Calculations on the (010) orthorhombic Cu₂Pt₃Fe surface (space group No. 65) (5.8 Å thick) with GGA-PBEsol yield a density of states within about 0.2 eV of the Fermi level of 0.768 states/eV per atom, a spin polarisation near the Fermi level of -33.54 % and a largest spin moment on one atom of 3.339 μB.